Calculated properties

## amorphous Ge–Sb–Se (16 at.% Ge, 11 at.% Sb and 73 at.% Se)
r2SCAN results
remark: a learned potential made the glass
static relative permittivity εr: 11.2

## amorphous Ge–Sb–Te (26 at.% Ge, 43 at.% Sb and 31 at.% Te)
r²SCAN+rVV10 results
remark: a learned potential made the glass
density: 5.840 g cm⁻³
Young's modulus: 30.3 GPa
average coordination number: 3.08
average bond distance: 2.776 angstrom
per-atom formation energy: 0.0919 eV per atom

## amorphous ZrHfLaOx (Zr:Hf:La = 52:37:11)
r²SCAN+rVV10 results
remark: a learned potential made the glass
density: 7.076 g cm⁻³
Young's modulus: 137 GPa
mean number of nearest neighbours around a cation: 6.57
average bond distance: 2.170 angstrom
per-atom formation energy: -3.71 eV per atom

## amorphous BaAlHfScOx (Ba:Al:Hf:Sc = 30:28:23:19)
r²SCAN with HSE06's shift results
remark: a learned potential made the glass
computed optical band gap (Tauc): 5.37 eV
n at 633 nm: 1.859

## amorphous Fe–Co–B (50 at.% Fe, 36 at.% Co and 14 at.% B)
r2SCAN results
remark: a learned potential made the glass
density: 7.869 g cm⁻³
average coordination number: 12.5
average bond distance: 2.488 angstrom
per-atom formation energy: 0.0346 eV per atom

## amorphous Zr49Hf43Ge8 oxide
r²SCAN with HSE06's shift results
remark: a learned potential made the glass
computed optical band gap (Tauc): 5.22 eV
n at 633 nm: 2.121

## amorphous Hf44Zr35Y21 oxynitride with 8% N
r²SCAN with HSE06's shift results
remark: a learned potential made the glass
computed optical band gap (Tauc): 4.03 eV
n at 633 nm: 2.165

## amorphous Sn-doped In₂O₃ (21 cation % Sn)
r2SCAN results
remark: a learned potential made the glass
static relative permittivity εr: 15.7

## amorphous Sb19Ge18Te63
r²SCAN with HSE06's shift results
remark: a learned potential made the glass; this method failed a lab check: Tauc gap, between like materials
computed optical band gap (Tauc): 0.526 eV

## amorphous Ga–Ge–Te–Se (8 at.% Ga, 28 at.% Ge, 14 at.% Te and 50 at.% Se)
r²SCAN with HSE06's shift results
remark: a learned potential made the glass
n at 1550 nm: 2.878

## amorphous SnInGeOx (Sn:In:Ge = 42:32:26)
r2SCAN results
remark: a learned potential made the glass
static relative permittivity εr: 13.8

## amorphous Ta50Zr34Hf16 oxide
r2SCAN results
remark: a learned potential made the glass
static relative permittivity εr: 19.5

## amorphous TaAlHfOx (Ta:Al:Hf = 48:27:25)
r²SCAN+rVV10 results
remark: a learned potential made the glass
density: 7.189 g cm⁻³
Young's modulus: 111 GPa
mean number of nearest neighbours around a cation: 5.60
average bond distance: 1.971 angstrom
per-atom formation energy: -3.23 eV per atom

## amorphous SiAlLaOx (Si:Al:La = 60:28:12)
a learned potential results
density: 2.853 g cm⁻³
atomic density (N): 68.86 atoms/nm³
mean cation co-ordination number: 4.397

## amorphous hafnium silicon oxide (Hf₀.₅₅Si₀.₄₅O₂)
r²SCAN with HSE06's shift results
remark: a learned potential made the glass
computed optical band gap (Tauc): 5.90 eV
n at 633 nm: 1.803

## amorphous In-Ga-Zn-O (cation ratio In:Ga:Zn = 52:39:9)
r²SCAN with HSE06's shift results
remark: a learned potential made the glass
n at 633 nm: 2.038

## amorphous Co–B (82 at.% Co and 18 at.% B)
r2SCAN results
remark: a learned potential made the glass
density: 8.416 g cm⁻³
average coordination number: 12.2
average bond distance: 2.414 angstrom
per-atom formation energy: 0.0540 eV per atom

## amorphous Si-Mg-O-N (cation ratio Si:Mg = 74:26, N/(N+O) = 0.45)
r²SCAN with HSE06's shift results
remark: a learned potential made the glass
computed optical band gap (Tauc): 5.36 eV
n at 633 nm: 1.780

## amorphous hafnium zirconium aluminum oxide (Zr/(Hf+Zr+Al) = 0.11, Al/(Hf+Zr+Al) = 0.05)
r2SCAN results
remark: a learned potential made the glass
static relative permittivity εr: 20.7

## amorphous aluminum silicon oxide (Si/(Al+Si) = 0.21)
r²SCAN with HSE06's shift results
remark: a learned potential made the glass
computed optical band gap (Tauc): 5.92 eV
n at 633 nm: 1.644

## amorphous Sb27Ge15Si12Se46
r²SCAN with HSE06's shift results
remark: a learned potential made the glass
n at 1550 nm: 3.336

## amorphous LaTeOx (La:Te = 45:55)
r²SCAN with HSE06's shift results
remark: a learned potential made the glass
computed optical band gap (Tauc): 4.00 eV
n at 633 nm: 2.047

## amorphous AlNbHfOx (Al:Nb:Hf = 66:27:7)
r²SCAN with HSE06's shift results
remark: a learned potential made the glass
computed optical band gap (Tauc): 4.26 eV
n at 633 nm: 1.928

## amorphous Ge–Sb–Se–S (30 at.% Ge, 21 at.% Sb, 26 at.% Se and 23 at.% S)
r²SCAN with HSE06's shift results
remark: a learned potential made the glass; this method failed a lab check: Tauc gap, between like materials
computed optical band gap (Tauc): 0.907 eV